Computed values

low-density a-InGaZnO₄ (ρ = 4.75 g/cm³), Zn atom (bonded to 4 O at 1.89 to 2.04 Å), defect-free, melt-quenched sample 4 by LAK on r2SCAN geometries (remark: such values missed their lab check; a learned potential made the glass) => nuclear quadrupole coupling constant C_Q of ⁶⁷Zn 23.7 MHz
Al₀.₇₅Sc₀.₂₅N:Be,O (layered hexagonal, planarity enforced, Be = 4.17% of cations, O = 4.17% of anions), relaxed lattice parameters and positions (zero stress), one Al₃₄Sc₁₂Be₂N₄₆O₂ SQS, no configurational averaging by GGA-PBEsol (remark: the same calculation in HSE06 missed its lab check) => computed VBM–CBM gap (counting any defect levels) 1.86 eV
adsorbate-free Mo (110) facet, intact adsorbed SiH2Cl2, surface concentration Γ = 0.89 nm⁻² by r2SCAN on r2SCAN+rVV10 geometries (remark: at best metastable, as a reacted form is lower) => work function after adsorption 4.84 eV
amorphous SiO₂ with 4.1 OH/nm², reaction O-[C5H13O2Si]* + Ru(EtCp)2 → O-Ru(EtCp)* + [C5H13O2Si]EtCp (Ru(EtCp)2 = bis(ethylcyclopentadienyl)ruthenium) at a full inhibitor layer of trimethoxy(propyl)silane (bound by Si(nPr)(OMe)3 + H* → SiC5H13O2* + CH4O; 2.8 per nm²), surface cell area 1.45 nm², p = 10 Pa by transition-state theory on r2SCAN+rVV10 (remark: not checked against measurements; from a constrained structure, not a true saddle; one patch of a glass that a learned potential made; the slab has a lower form; with estimated vibrations) => Arrhenius activation energy of the reaction from the adsorbed state at 250 °C 5.75 eV, log10(ν / s⁻¹) of the reaction out of the adsorbed state at 250 °C 11.1, log10 k_fwd (k_fwd in s⁻¹, adsorbed reactant) at 250 °C -44.3, decadic logarithm of the reaction probability per incident molecule at 250 °C -57.2
hexagonal lutetium molybdenum antimonide Lu₆MoSb₂ in P6̄2m, hexagonal, r2SCAN-relaxed structure by GGA-PBEsol (remark: without dispersion, so weakly bound layers or chains may lie too far apart) => mean Fermi velocity vF 2.28 ×10⁵ m/s
transition state for gas-phase ligand exchange between SiH₂I₂ and SiH₃N(CH₃)₂ to give SiHI₂N(CH₃)₂ and SiH₄, along the singlet reaction coordinate by ωB97X-D3(BJ) => absolute value of the imaginary frequency 337 cm⁻¹, bond length d_Si–Si of the additional intermolecular bond between the reactants 2.80 Å, MBO of the additional inter-reactant Si–Si bond 0.19, overall charge on the first reactant's atoms by Hirshfeld (stockholder) partitioning -0.10 e
gas-phase dissociative electron attachment e⁻ + AsH(NHMe)2 → As(NHMe)2 + H⁻ by ωB97M-V//ωB97X-D3(BJ) (remark: not checked against measurements) => thermochemical reaction threshold ΔE(0 K) 2.16 eV
individual Hf atom on a free-standing 1H-WS₂ membrane with a single-atom W vacancy, adsorption minimum, periodically repeated 80-atom sheet by HSE06+rVV10 on r2SCAN+rVV10 geometries => highest occupied molecular orbital (HOMO) energy with respect to the vacuum on the atom's side of the sheet -6.06 eV, energy of the lowest unoccupied state referenced to the atom-side vacuum level -5.50 eV
adsorbate-free Ru (0001) facet, Al atom (in C2H6Al; bonded to 2 C, and to 3 Ru of the surface) of the adsorbed product of the step AlMe3 → AlMe2* + Me*, surface concentration Γ = 0.99 nm⁻² by PBEsol ΔSCF on r2SCAN+rVV10 geometries (remark: not checked against measurements; the product may have lower forms) => core-level Al 2p3/2 binding-energy shift (relative to Al bonded to 3 C in gaseous AlMe3, after adding the adsorbate-free surface's work function) -1.65 eV
Al-terminated RuAl(100) surface with one Al atom at 2.8 Å depth replaced by Zn by BEEF-vdW on rescaled rev-vdW-DF2 geometries (remark: the same calculation in rev-vdW-DF2 missed its lab check on pure metals) => Zn_Al defect formation energy with chemical potentials from solid Zn and solid Al 1.55 eV, E_seg (vs. equivalent site 5.8 Å deep, negative when this site is preferred) -0.17 eV
polar orthorhombic (Pca21) HfO₂ with Al on 6.25% of the cation sites and Ta on 6.25% of the cation sites, single-domain (001) epitaxial film at 0% in-plane biaxial strain, single Hf₂₈Al₂Ta₂O₆₄ SQS, 1 ∥ long axis, 3 ∥ polarization defined relative to the fluorite phase by LDA (remark: not checked against measurements) => d33,f along the film normal -3.83 pm/V
gaseous TaCl, name: tantalum monochloride by ωB97M-V without VV10//ωB97X-D3(BJ) (remark: not checked against measurements; a ground state's spin is unsure) => isotropic static electronic polarizability 13.2 Å3
GaCl₃ on Si(100)-(2×1) where every dimer carries one OH on one atom and one H on the other, the OH always on the same side of the row, molecularly adsorbed at 0.85 per nm² by r2SCAN+rVV10 => E_vac(after adsorption) − E_vac(before adsorption) 0.84 eV
NH₂/NH-terminated amorphous Si₃N₄ (4.3 NH₂/nm², 4.3 NH/nm²), tricarbonyl(trimethylenemethane)ruthenium adsorbed on a full inhibitor layer of benzenethiol (bound by PhSH + NH2* → C6H5S* + NH3; 3.4 per nm²), less one molecule per cell,, 1.16 nm² supercell by transition-state theory on r2SCAN+rVV10 (remark: not checked against measurements; one patch of a glass that a learned potential made; the slab has a lower form; with estimated vibrations) => log10[k_des,mol (s⁻¹)] at 150 °C 12.6
hafnon (HfSiO₄), interstitial Na (Naᵢ) by HSE => shortest Na–O bond length, q = +1 2.00 Å
intermediate in the aqueous cleavage of the Ge-O bond of Ge(OH)3-OSi(OH)3 (a cluster model of SiGe's oxide) by F⁻, 3 further explicit waters, etchant at 1 mol/L, associative path; at this point: adduct by B3LYP-D4/C-PCM => interatomic distance r(Ge-O) for the bond to the departing group 1.842 Å, new Ge–F bond length 1.894 Å, new bond–leaving group bond angle 179 deg